crystal; case; theory; remark; result
amorphous 3:2:1 indium-gallium-zinc oxide; "In atom (bonded to 5 O and 2 H; to 6 O without the defect; 1.96 Å from the defect) at an O vacancy holding two H (charge 0; as two H on metals; the missing O was bonded to 2 In and 1 Ga; nearest metals Ga at 2.0 Å, In at 2.0 Å, In at 2.2 Å, Ga at 3.2 Å and Ga at 3.4 Å)"; HSE06 on r2SCAN geometries; "such values missed their lab check, which had only other elements; a learned potential made the glass"; ¹¹⁵In quadrupolar coupling constant C_Q -165 MHz
amorphous In-Ga-O with In:Ga = 3:1; "In atom (bonded to 5 O; 3.91 Å from the defect) at an O vacancy holding two H (charge 0; as two H on metals; the missing O was bonded to 3 In and 1 Ga; nearest metals In at 2.1 Å, Ga at 2.2 Å, In at 2.3 Å, In at 2.4 Å and In at 3.3 Å)"; r2SCAN; "such values missed their lab check, which had only other elements; a learned potential made the glass"; "¹¹⁵In quadrupolar coupling constant C_Q 227 MHz; EFG asymmetry parameter η 0.12"
amorphous In-Zn oxide (In:Zn = 5:1); "In atom (bonded to 5 O; 3.43 Å from the defect) at an O vacancy holding one H (charge +1; as H on metal; the missing O was bonded to 4 In; nearest metals In at 2.0 Å, In at 2.4 Å, In at 2.4 Å, In at 2.9 Å and In at 3.4 Å)"; HSE06 on r2SCAN geometries; "such values missed their lab check, which had only other elements; a learned potential made the glass"; ¹¹⁵In quadrupolar coupling constant C_Q 205 MHz
amorphous In₂O₃ (a-In₂O₃); "In atom (neighbours O at 2.13, 2.16, 2.16, 2.21 and 2.22 Å; H at 1.89 Å; nearest metal In at 3.01 Å; 1.89 Å from the defect) at two interstitial H from a split H2 (charge 0; as one H on metal and a hydroxyl; the metals nearest to either H are In at 1.9 Å, In at 2.1 Å, In at 2.6 Å, In at 2.6 Å and In at 3.1 Å)"; HSE06 on r2SCAN geometries; "such values missed their lab check, which had only other elements; a learned potential made the glass; includes a lasting rearrangement of the glass"; "¹¹⁵In quadrupolar coupling constant C_Q -149 MHz; EFG asymmetry parameter η 0.30"
amorphous In-Ga-Zn oxide (In:Ga:Zn = 3:1:1); "In atom (bonded to 5 O; to 6 O without the defect; 2.57 Å from the defect) at an O vacancy (charge 0; the missing O was bonded to 4 In; nearest metals In at 1.8 Å, In at 2.1 Å, In at 2.4 Å, In at 2.6 Å and In at 3.8 Å)"; r2SCAN; "such values missed their lab check, which had only other elements; a learned potential made the glass"; "¹¹⁵In quadrupolar coupling constant C_Q -203 MHz; EFG asymmetry parameter η 0.75"
amorphous In-Ga-O with In:Ga = 2:1; "In atom (with a share of the trapped electrons; neighbours O at 2.13, 2.19, 2.21 and 2.39 Å; nearest metal Ga at 2.86 Å; 1.9 Å from the defect) at an O vacancy (charge 0; the missing O was bonded to 2 In and 1 Ga; nearest metals Ga at 1.6 Å, In at 1.9 Å, In at 2.6 Å, Ga at 3.1 Å and In at 3.6 Å)"; LAK on r2SCAN geometries; "such values missed their lab check, which had only other elements; a learned potential made the glass; the sign means little, as η is near 1"; "¹¹⁵In quadrupolar coupling constant C_Q -220 MHz; EFG asymmetry parameter η 0.85"
amorphous In-Zn-O with In:Zn = 2:1; In atom (bonded to 6 O at 2.04 to 2.35 Å), pristine, quenched model 6; LAK on r2SCAN geometries; "such values missed their lab check, which had only other elements; a learned potential made the glass"; ¹¹⁵In quadrupolar coupling constant C_Q -325 MHz
amorphous In-Zn-O with In:Zn = 1:2; "In atom (neighbours O at 2.11, 2.15, 2.21 and 2.32 Å; H at 1.80 Å; nearest metal Zn at 3.01 Å; 1.8 Å from the defect) at an O vacancy holding two H (charge 0; as two H on metals; the missing O was bonded to 1 In and 3 Zn; nearest metals Zn at 1.9 Å, Zn at 2.0 Å, In at 2.1 Å, Zn at 2.7 Å and Zn at 2.9 Å)"; LAK on r2SCAN geometries; "such values missed their lab check, which had only other elements; a learned potential made the glass"; "¹¹⁵In quadrupolar coupling constant C_Q -272 MHz; EFG asymmetry parameter η 0.40"
amorphous In-Ga-Zn oxide (In:Ga:Zn = 10:1:1); "In atom (bonded to 5 O; 3.85 Å from the defect) at an O vacancy holding one H (charge -1; as H on metal; the missing O was bonded to 4 In; nearest metals In at 2.0 Å, In at 2.5 Å, In at 2.5 Å, Ga at 2.7 Å and In at 3.2 Å)"; LAK on r2SCAN geometries; "such values missed their lab check, which had only other elements; a learned potential made the glass; it may ionize in a larger cell; metals trap two of the electrons, and in HSE06 such forms are almost never as stable as charge +1; includes a lasting rearrangement of the glass"; ¹¹⁵In quadrupolar coupling constant C_Q 119 MHz
amorphous In-Zn-O with In:Zn = 1:1; "In atom (bonded to 5 O; 3.98 Å from the defect) at an O vacancy (charge 0; the missing O was bonded to 1 In and 3 Zn; nearest metals In at 1.9 Å, Zn at 2.0 Å, Zn at 2.3 Å, Zn at 2.4 Å and In at 2.9 Å)"; r2SCAN; "such values missed their lab check, which had only other elements; a learned potential made the glass; it may ionize in a larger cell; the sign means little, as η is near 1"; "¹¹⁵In quadrupolar coupling constant C_Q -135 MHz; EFG asymmetry parameter η 0.95"
amorphous 4:1:1 indium-gallium-zinc oxide; "In atom (bonded to 5 O; 2.60 Å from the defect) at two interstitial H from a split H2 (charge 0; as one H on metal and a hydroxyl; the metals nearest to either H are In at 1.8 Å, In at 2.6 Å, In at 2.6 Å, In at 2.6 Å and In at 2.7 Å)"; HSE06 on r2SCAN geometries; "such values missed their lab check, which had only other elements; a learned potential made the glass"; ¹¹⁵In quadrupolar coupling constant C_Q 251 MHz
amorphous 2:3:1 indium-gallium-zinc oxide; In atom (bonded to 6 O at 2.12 to 2.32 Å), pristine, quenched model 5; r2SCAN with semicore states; "such values missed their lab check, which had only other elements; a learned potential made the glass"; ¹¹⁵In quadrupolar coupling constant C_Q 207 MHz
amorphous In-Ga-O with In:Ga = 1:1; "In atom (bonded to 5 O; to 6 O without the defect; 2.51 Å from the defect) at an O vacancy (charge +2; the missing O was bonded to 2 In and 2 Ga; nearest metals Ga at 2.0 Å, Ga at 2.1 Å, In at 2.4 Å, In at 2.5 Å and Ga at 3.2 Å)"; r2SCAN; "such values missed their lab check, which had only other elements; a learned potential made the glass"; "¹¹⁵In quadrupolar coupling constant C_Q 152 MHz; EFG asymmetry parameter η 0.34"
amorphous 2:1:2 indium-gallium-zinc oxide; "In atom (bonded to 6 O; to 7 O without the defect; 3.72 Å from the defect) at interstitial H (charge +1; as a hydroxyl; nearest metals Zn at 2.5 Å, Zn at 2.6 Å, In at 2.8 Å, In at 2.8 Å and In at 3.2 Å)"; r2SCAN; "such values missed their lab check, which had only other elements; a learned potential made the glass; includes a lasting rearrangement of the glass; the sign means little, as η is near 1"; "¹¹⁵In quadrupolar coupling constant C_Q 225 MHz; EFG asymmetry parameter η 0.94"
amorphous 2:1:3 indium-gallium-zinc oxide; "In atom (bonded to 5 O; 3.96 Å from the defect) at an O vacancy holding one H (charge +1; as H on metal; the missing O was bonded to 2 In, 1 Ga and 1 Zn; nearest metals Ga at 1.7 Å, In at 2.2 Å, In at 2.5 Å, Zn at 2.5 Å and Ga at 3.2 Å)"; r2SCAN; "such values missed their lab check, which had only other elements; a learned potential made the glass"; "¹¹⁵In quadrupolar coupling constant C_Q 285 MHz; EFG asymmetry parameter η 0.29"
amorphous 5:1:3 indium-gallium-zinc oxide; "In atom (bonded to 6 O; 2.33 Å from the defect) at interstitial H (charge -1; as a hydroxyl; nearest metals In at 2.3 Å, Zn at 2.5 Å, In at 2.5 Å, In at 2.7 Å and Zn at 3.0 Å)"; r2SCAN; "such values missed their lab check, which had only other elements; a learned potential made the glass; metals trap two of the electrons, and in HSE06 such forms are almost never as stable as charge +1; includes a lasting rearrangement of the glass"; "¹¹⁵In quadrupolar coupling constant C_Q 207 MHz; EFG asymmetry parameter η 0.66"
amorphous In-Ga-O with In:Ga = 1:2; "In atom (bonded to 6 O; to 5 O without the defect; 3.02 Å from the defect) at an O vacancy with two H 3.5 and 4.1 Å away (charge 0; as two H on metals; the missing O was bonded to 1 In and 2 Ga; the metals nearest to the vacant site are Ga at 2.0 Å, In at 2.0 Å, Ga at 2.3 Å, In at 3.0 Å and In at 3.5 Å)"; HSE06 on r2SCAN geometries; "such values missed their lab check, which had only other elements; a learned potential made the glass"; ¹¹⁵In quadrupolar coupling constant C_Q -179 MHz